Calculated properties

Q: What does HSE06 give for In on Cd's site in CdZn4O5 (I-4m2)?
A: The E(+1/0) - E$_{VBM}$ is 1.86 eV and the E$_{CBM}$ - E(+1/0) is 0.02 eV.